{"compound": "CsCdZnCl5", "space_group": "C2/c", "method": "HSE06", "computed Eg (direct) [eV]": 4.82, "computed band gap in the presence of spin-orbit coupling [eV]": 4.74}
{"compound": "HgRaO2", "space_group": "R-3m", "method": "r2SCAN+rVV10", "computed Eg (direct) [eV]": 2.92, "computed band gap in the presence of spin-orbit coupling [eV]": 2.45}
{"compound": "C14H7ClN4O5", "space_group": "P-1", "method": "r2SCAN+rVV10", "computed Eg (direct) [eV]": 2.46}
{"compound": "TiCrAsO6", "space_group": "P-31c", "method": "r2SCAN+U", "computed Eg (direct) [eV]": 2.59}
{"compound": "C14H17IO3", "space_group": "P-1", "method": "HSE06", "computed Eg (direct) [eV]": 4.88, "computed band gap in the presence of spin-orbit coupling [eV]": 4.85, "computed minimum vertical band gap in the presence of SOC [eV]": 4.85}
{"compound": "PdK2Se2", "space_group": "Immm", "method": "HSE06", "computed Eg (direct) [eV]": 2.37, "computed band gap in the presence of spin-orbit coupling [eV]": 1.64}
{"compound": "LaSO5H", "space_group": "P2_1/c", "method": "HSE06", "computed Eg (direct) [eV]": 7.45, "computed band gap in the presence of spin-orbit coupling [eV]": 7.24, "measured": "optical gap 5.18 eV (powder, direct-gap Tauc exponent, UV-vis absorption), optical gap 5.18 eV (powder, direct-gap extrapolation, UV-vis absorption)"}
{"compound": "Np3PuO8", "space_group": "Pm-3m", "method": "HSE06", "computed Eg (direct) [eV]": 2.19}